Computed values

According to PBE+U, LiFe₂OF₅ [Cm, #8] has a formation energy of -2.54 eV/atom.

At the DFT-r2SCAN level, CaFe₂OS₂ [Pmmn, #59] shows a formation energy of -1.46 eV/atom.

According to r2SCAN+rVV10, Li₂MnO₂ [Immm, #71] has a formation energy of -1.89 eV/atom.

At the DFT-r2SCAN level, NaNO₃ [Cc, #9] shows a formation energy of -0.97 eV/atom. When NaNO3 (R-3c) is measured, the formation enthalpy is -467.9 kJ/mol (298 K).

According to r2SCAN+rVV10, K₂MgB₃P₅ [P2₁, #4] has a formation energy of -0.50 eV/atom.

According to r2SCAN+U, CoFe₃O₆ [P-1, #2] has a formation energy of -1.52 eV/atom.

At the DFT-r2SCAN level, Mn₂Co₅Sb [P4/mmm, #123] shows a formation energy of -0.10 eV/atom.

At the DFT-r2SCAN level, GdGaAl [Pnma, #62] shows a formation energy of -0.64 eV/atom.

According to DFT-r2SCAN, Mg₂CoH₅ [I4/mmm, #139] (non-spin-polarized) has a formation energy of -0.24 eV/atom. In experiments on Mg2CoH5 (P4/nmm), the formation enthalpy is -215 kJ/mol.

According to r2SCAN+D4, C₄O₂S₄ [P2₁/c, #14] has a formation energy of -0.13 eV/atom.

At the r2SCAN+rVV10 level, Be₂(CO₃)F₂ [P321, #150] shows a formation energy of -2.43 eV/atom.

At the r2SCAN+U level, Li₃Co₂TaO₆ [Fddd, #70] shows a formation energy of -2.26 eV/atom.